First-principles data

With EAM (force field), we obtain for the (001) surface plane of Ni2Fe3 (Pmna, orthorhombic) (11.3 Å slab) a surface energy of 1.89 J/m².

Calculations on the (11-20) surface of Rh3Cu (R-3m) (13.3 Å film) with DFT-HSE06 (remark: doubtful: it includes the strain energy of another functional's geometry) yield a surface energy of 2.44 J/m².